r2SCAN meta-GGA predicts that Hg2MgTeSSe (space group P2_1) has a mh* (harmonic average over directions) of 0.219 mₑ, a polycrystalline shear modulus in the Voigt-Reuss-Hill approximation of 14.71 GPa, an E_VRH of 40.02 GPa, a Poisson's ratio (Hill) of 0.360 and a polycrystalline P-wave velocity of 3.263 km s⁻¹.

DFT-LDA gives Mg3Zn3SSe2Te3 (space group Pm) (remark: doubtful) a mh* (harmonic average over directions) of 0.357 mₑ.